[r²SCAN] Ga3AlN3P [P3m1], substitutional silicon impurity at the gallium site (Si_Ga) (site 1 of 3), 16.7% Si-doped: N(E) within ~0.4 eV of E_F = 0.108 states/eV per atom
[AM05] rock-salt scandium mononitride [Fm-3m], neutral fluorine interstitial (F_i), 32-atom host supercell, N-rich regime (remark: doubtful: it includes the strain energy of another functional's geometry): formation enthalpy = 0.87 eV
[LDA] Fe2AsI [P4mm], sheet, 2 layers: N(E) within ~0.2 eV of E_F = 0.577 states/eV per atom, spin polarization near the Fermi level = 2.95 %, largest on-site spin moment = 2.590 μ_B
[PBE] InGaTe5 [I-4]: cell volume per atom = 35.0 A^3/atom
[MACE-MPA-0 (machine-learned potential)] (11-20) Pb4SnSe4Te surface [R3m], 6.5 Å thick: surface energy per unit area = 0.36 J/m2
[PBEsol] MgCd4O5 [C2/m]: N(E) within ~0.4 eV of E_F = 0.024 states/eV per atom
[PBEsol] (11-20) In3Ga2P2As3 surface [R3m], 6.2 Å thick: CBM depth below vacuum = 4.71 eV
[LDA] zinc-blende ZnO, neutral vacancy on the oxygen sublattice (V_O), 32-atom host supercell, O-rich regime (remark: doubtful: it includes the strain energy of another functional's geometry): formation enthalpy = 5.14 eV
[HSE06] ordered Mg0.25Zn0.75O [P3m1], substitutional iron impurity at the zinc site (Fe_Zn) (site 1 of 3), on 1 of 12 sublattice sites: calculated energy gap between occupied and unoccupied states = 0.000 eV, net spin magnetisation per cell = 4.014 μ_B, largest on-site spin moment = 3.608 μ_B
[PET-OMat-S (machine-learned potential)] Pb4SnS5 [Immm], neutral vacancy on the lead sublattice (V_Pb) (site 2 of 2), 30-atom simulation cell, with respect to the elemental phases: formation enthalpy = 1.48 eV
[PBEsol] (010) InGa2PSb2 surface [Imm2], 8.6 Å thick: valence band maximum below the vacuum level = 4.43 eV
[PBE+D3(BJ)] ZrTe2 (zirconium(IV) telluride) [P-3m1], neutral vacancy on the tellurium sublattice (V_Te), (0001)-oriented, in-plane biaxial strain of -0.75%, supercell size 27 atoms: average outward relaxation of the first-neighbor shell around the defect = 0.245 angstrom, displacement d_max of the most displaced host atom = 0.249 angstrom